The reaction Mo(MeCp)(CO)2(NO) → O* + C8H7MoNO2* (Mo(MeCp)(CO)2(NO) = dicarbonyl(methylcyclopentadienyl)(nitrosyl)molybdenum) on bare (0001) face of cobalt (0.84 nm² cell) was studied in r²SCAN+rVV10 (remark: other bonds change too), where its Bader charge of the reacting Co atom at the transition state equals 0.39 e, its Bader charge of the reacting N atom at the transition state equals -0.75 e and its Bader charge of the reacting O atom at the transition state equals -0.72 e.